First-principles data

Formula, Space group, System, measured, Method, Remark, Enthalpy of formation [eV atom⁻¹]
Si₅CGe₄, No. 160, -, -, r²SCAN, doubtful: it includes the strain energy of another functional's geometry, 0.24
Ge3Si3N8, Cc, -, -, DFT-LDA, doubtful: it includes the strain energy of another functional's geometry, -1.00
copper disulphide, No. 58, -, -, PET-OMAD-S (machine-learned potential), -, -0.20
Ge₂BiSb₃Te₈, No. 6, "atomically thin sheet, 1L", -, rev-vdW-DF2, -, -0.07
TaMoN₂, No. 164, -, -, GGA-PBE, doubtful: it includes the strain energy of another functional's geometry, -0.66
ordered Hf₀.₅Zr₀.₅N, No. 123, -, -, PW91, doubtful: it includes the strain energy of another functional's geometry, -1.79
BaMg2Pb2, P4/nmm, -, -, PET-OMat-S (machine-learned potential), -, -0.38
PdAuIn₈, No. 21, -, -, GGA-PBEsol, doubtful: it includes the strain energy of another functional's geometry, -0.15
MoPt, No. 51, -, -, PET-MAD-S 1.6 (machine-learned potential), -, -0.34
Cu4Cd2Sn2Te7S, Cm, -, -, GGA-PBEsol, -, -0.19
molybdenum hemicarbide, No. 60, -, "formation enthalpy = -52.3 kJ/mol (orthorhombic, 298 K)", PET-OMAD-S (machine-learned potential), -, -0.20
InAlGa2O6, R3, -, -, GGA-PBE, doubtful: it includes the strain energy of another functional's geometry, -1.96
Co₂AlSi₂, No. 164, -, -, GGA-PBEsol, -, -0.62
Sr₂TiRuO₆, No. 123, -, -, GGA-PBEsol, -, -2.61
6H-zinc monosulfide, -, -, "ZnS (zincblende, F-43m): formation enthalpy = -206 kJ/mol (298.15 K)", GGA-PBEsol, -, -0.83
InGaZnO4, R3m, -, -, GGA-PBE, doubtful: it includes the strain energy of another functional's geometry, -1.58